AsSe₂ in C2, two-dimensional structure, 1 layer | r2SCAN+D3(BJ) | E_vac − E_VBM: 5.47 eV
(100)-oriented CsNaHgTe₂ surface in I4̄m2, 7.1 Å film | MGGAC | E_vac − E_VBM: 4.30 eV